crystal, space group, case, theory, E_surf [J/m2]
(010) YAgSi surface, "Pnma, No. 62", film 8.3 angstroms in thickness, DFT (r2SCAN), 1.5
Sc6NiZn5, Cmmm, "(010) surface, 6.9 Å film", PET-OMat-S (machine-learned potential), 1.2